Calculated properties

- gaseous IrMe(CO)3, name: tricarbonyl(methyl)iridium: ωB97X-D3(BJ) Ir Hirshfeld charge 0.01 e, Hirshfeld charge of the methyl ligand -0.16 e, minimum Hirshfeld charge on a single CO ligand -0.02 e, most positive Hirshfeld charge on a single CO ligand 0.08 e
- gaseous Ir(CO)2, name: dicarbonyliridium: ωB97X-D3(BJ) Ir Hirshfeld charge -0.07 e, Hirshfeld charge per carbonyl ligand 0.03 e, integrated spin density on the Ir atom (Hirshfeld partitioning) 1.02, Hirshfeld α − β electron population per carbonyl ligand -0.01
- gaseous IrFCl2⁺, doublet, cation of: dichlorofluoroiridium: ωB97X-D3(BJ) (remark: a ground state's spin is unsure) Ir Hirshfeld charge 0.62 e, F Hirshfeld charge -0.03 e, lowest Cl Hirshfeld atomic charge 0.18 e, max. Hirshfeld charge on one Cl atom 0.23 e, integrated spin density on the Ir atom (Hirshfeld partitioning) 0.74, integrated spin density on the F atom (Hirshfeld partitioning) 0.11
- gaseous Ir(hfac), name: (hexafluoroacetylacetonato)iridium: ωB97X-D3(BJ) Ir Hirshfeld charge 0.16 e, Hirshfeld charge on the hexafluoroacetylacetonato ligand -0.16 e
- gaseous IrOF4, name: tetrafluorooxoiridium: ωB97X-D3(BJ) Ir Hirshfeld charge 0.85 e, O Hirshfeld charge -0.08 e, lowest F Hirshfeld atomic charge -0.25 e, max. Hirshfeld charge on one F atom -0.13 e, integrated spin density on the Ir atom (Hirshfeld partitioning) 0.50, integrated spin density on the O atom (Hirshfeld partitioning) 0.39
- gaseous Ir(SiH3)(CO)⁺, doublet, rearranged, cation of: carbonyl(silyl)iridium: ωB97X-D3(BJ) Ir Hirshfeld charge 0.31 e, integrated spin density on the Ir atom (Hirshfeld partitioning) 0.99
- gaseous IrO2H⁻, doublet, anion of: hydridodioxoiridium: ωB97X-D3(BJ) Ir Hirshfeld charge 0.01 e, net charge on each O atom from Hirshfeld population analysis -0.46 e, H Hirshfeld charge -0.09 e, integrated spin density on the Ir atom (Hirshfeld partitioning) 0.57, Hirshfeld spin population ρ$_{spin}$ of each O 0.22, integrated spin density on the H atom (Hirshfeld partitioning) -0.01
- gaseous Ir(cod)⁻, triplet, anion of: (1,5-cyclooctadiene)iridium: ωB97X-D3(BJ) Ir Hirshfeld charge -0.35 e, Hirshfeld charge on the 1,5-cyclooctadiene ligand -0.65 e, integrated spin density on the Ir atom (Hirshfeld partitioning) 1.63, Hirshfeld spin population on the 1,5-cyclooctadiene ligand 0.37